Simulation summary

When a free-standing Hf0.5Zr0.5O2 slab (parent phase: monoclinic P21/c, orientation: (010), cation layers: 6) (Hf and Zr in alternate planes, with 2 × (O added as a peroxide) on each face per 27 Å² cell) is calculated with one-shot HSE06 on r²SCAN+rVV10 orbitals and geometries (remark: not checked against measurements; the k-mesh can miss a band edge), the ionization energy averaged over both surfaces is 8.60 eV, the mean of the top- and bottom-surface EAs is 3.60 eV and the theoretical bandgap (counting any surface states) is 5.01 eV.
We ran r²SCAN+rVV10 on a freestanding HfO2 membrane with (001) faces and 4 cation layers, derived from the polar oIII polymorph (Pca2_1) (polar axis c, with 2 H2O taken up on each face per 26 Å² cell) (remark: the same calculation in HSE06 missed its lab check; it may have no barrier to the lower form; sensitive to the arrangement of H; only metastable; the k-mesh can miss a band edge) and found that its IP (bulk VBM, P⁺ surface) is 4.58 eV and its ionisation energy from the bulk band edge (polarisation's negative face) is 5.30 eV.
When a vacuum-separated ZrO2 (100) slab containing 5 cation planes and constructed from the antipolar orthorhombic structure (space group Pbca) (indexed on a 10.1 × 5.3 × 5.1 Å cell, bare) is calculated with one-shot HSE06 on r²SCAN+rVV10 orbitals and geometries (remark: not checked against measurements; it may have no barrier to the lower form; only metastable; the k-mesh can miss a band edge), the higher of the two faces' vacuum levels minus the valence band edge energy is 8.13 eV, the lower of the two faces' vacuum levels minus the valence band edge energy is 8.06 eV, the higher-vacuum-level-side electron affinity is 3.15 eV, the χ (surface with lower E_vac) is 3.08 eV and the theoretical bandgap (counting any surface states) is 4.98 eV.